1. amorphous In-Zn mixed oxide with a molar In-to-Zn ratio of 1:3, O atom (bonded to 4 Zn; 2.96 Å from the defect) at interstitial H (charge +1; as a hydroxyl; nearest metals Zn at 2.3 Å, Zn at 2.5 Å, In at 2.8 Å, In at 2.8 Å and In at 3.0 Å): HSE06 on r2SCAN geometries (remark: such values missed their lab check; a learned potential made the glass; includes a lasting rearrangement of the glass) C_Q (e²qQ/h) of ¹⁷O -2.76 MHz